Simulation summary

Task: estimate the LAK with a full core hole on r2SCAN geometries result for an O atom (neighbours Ga at 1.81 Å (which has 4 O), Ga at 1.82 Å (4 O), In at 2.13 Å (6 O)) in amorphous indium-gallium oxide (1:5 In:Ga) (melt-quench model no. 4, without defects, 1 eV smearing, energy calibration from the experimental ZnO peak position) (remark: not checked against measurements; a learned potential made the glass).
Answer: O K-edge absorption cross section at the 1st of 3 peaks 0.99 Mb, X-ray absorption cross-section σ at the 2nd of 3 O K-edge peaks 0.98 Mb and peak absorption cross section σ_peak at the oxygen K edge (3rd peak out of 3) 0.35 Mb

Task: estimate the DD-r2SCAN result for a gallium–fluorine defect pair (Ga_In–F_O) in bixbyite indium sesquioxide (lowest-energy configuration for each charge state) (remark: not checked against measurements).
Answer: min eig(Pij), elastic dipole tensor, q = +1, EF − E_VBM = 0 (positive for expansion) -8.1 eV, median eigenvalue of Pij for q = +1 and EF = Ev (positive = lattice expansion) -6.9 eV and P1 in the +1 charge state for EF = Ev (elastic dipole principal values ordered P1 ≥ P2 ≥ P3, positive for dilatation of the crystal) -6.7 eV

Task: estimate the HSE result for a gold interstitial in rutile germanium oxide (P4₂/mnm) (at the global minimum of its migration energy profile) (remark: not checked against measurements).
Answer: min eig(Pij), elastic dipole tensor, q = +1, EF − E_VBM = 0 (positive for expansion) 32.2 eV, median eigenvalue of Pij for q = +1 and EF = Ev (positive = lattice expansion) 41.7 eV and P1 in the +1 charge state for EF = Ev (elastic dipole principal values ordered P1 ≥ P2 ≥ P3, positive for dilatation of the crystal) 43.2 eV

Task: estimate the r²SCAN result for a Zn atom (bonded to 4 O; 3.48 Å from the defect) at interstitial H (charge -1; as H on metal; nearest metals Zn at 1.5 Å, Zn at 1.8 Å, Zn at 1.9 Å, Zn at 2.9 Å and Zn at 3.4 Å) in amorphous mixed oxide of indium, gallium and zinc in the atomic proportions 2:1:3 (remark: not checked against measurements; a learned potential made the glass; usually not the lowest form at this charge; includes a lasting rearrangement of the glass; without the cell's charged background, about 0.2 eV higher per unit of positive charge; with the core hole its sign may differ).
Answer: initial-state Zn 1s binding energy relative to the average for zinc in the defect-free film 0.21 eV and defect-induced initial-state shift in the Zn 1s binding energy of the same atom 0.02 eV